DFT results

Q: What does r²SCAN give for CaYAuZn [F-43m]?
A: The states at the Fermi level is 0.58 per eV per atom.